{"formula": "HfPdTe4", "sg": "P-3m1, trigonal", "case": "Cl-on-Te substitution (Cl_Te) (next to 3 Pd), 1 in 16", "xc": "r2SCAN+SOC", "near-Fermi-level density of states (DOS, window half-width ≈ 0.4 eV) [states/eV per atom]": 0.370}
{"formula": "Cs3GaF6", "sg": "R-3, rhombohedral", "case": "(11-20) face, 6.7 Å film", "xc": "r2SCAN+SOC", "remark": "doubtful: it includes the strain energy of another functional's geometry", "surface energy [J/m^2]": 0.24}
{"formula": "CsRb2Ag3AsP", "sg": "R3m, rhombohedral", "xc": "PBEsol+D3(BJ)", "calculated band gap [eV]": 1.42}
{"formula": "TaV2W2Si10", "sg": "I4/mmm, tetragonal", "case": "Mo-on-W substitution (Mo_W), 25% Mo", "xc": "r²SCAN", "length of lattice vector a [Å]": 3.185, "c-axis length [Å]": 39.30, "average nearest-neighbor distance at the 10-coordinate dopant site [Å]": 2.613, "volumetric strain based on volume per atom [%]": -0.022}